Calculated properties

In the lab, Li (Im-3m) shows a bulk modulus of 12 GPa (bcc). According to DFT-PBEsol, Li (space group #229) has a bulk modulus K of 14 GPa.